Computed values

β-Ga2O3 (C2/m) with Ti on 8.33% of the Ga sites (3.2×10²¹ cm⁻³), periodic array of neutral dopants, site beside 6 O, at the undoped r2SCAN lattice, no spin-orbit coupling
functional: HSE06 on r2SCAN geometries
remark: not checked against measurements
calculated mean energy of the majority-spin Ti d level in the gap (above the valence band edge): 2.99 eV
calculated bottom of the majority-spin Ti d level in the gap (above the valence band edge): 2.89 eV
calculated top of the majority-spin Ti d level in the gap (above the valence band edge): 3.03 eV
filling of the majority-spin Ti d level in the gap: 100 %
share on Ti of the majority-spin Ti d level in the gap: 88 %